half-Heusler ScAuSn in F-43m
functional: DFT (r2SCAN)
number of electrons in occupied 3d states per Sc atom: 1.8
Sc 3d-band center vs. VBM (occupied states): -2.39 eV
number of electrons in occupied 5d states per Au atom: 9.5
Au 5d-band center vs. VBM (occupied states): -5.76 eV
number of electrons in occupied 5s states per Sn atom: 1.5
Sn 5s-band center vs. VBM (occupied states): -7.86 eV

tetragonal La2Bi2Ti3O12 in I4/mmm
functional: DFT (r2SCAN)
in-plane (ab) hole effective mass: 1.4 m_0

tetragonal Ta2Ru3Ga in P4/mmm
functional: DFT (r2SCAN)
absorptive part of the interband relative permittivity at 0.5 eV: 31
absorptive part of the interband relative permittivity at 0.75 eV: 22
absorptive part of the interband relative permittivity at 1 eV: 18
absorptive part of the interband relative permittivity at 1.25 eV: 21
absorptive part of the interband relative permittivity at 1.5 eV: 21
absorptive part of the interband relative permittivity at 2 eV: 21

monoclinic VOF3 (vanadium(V) oxyfluoride) in Cm
functional: r2SCAN+rVV10
hull distance: 17 meV/atom
cohesive energy (E_coh): 4.96 eV per atom
density: 3.41 g cm⁻³
experiment: VOF3 (phase not stated): density = 2.459 g/cm³ (293 K, pycnometry)